Sn₂GeSiO₈ in C2/m, monoclinic
functional: BEEF-vdW
calculated VBM–CBM gap: 1.15 eV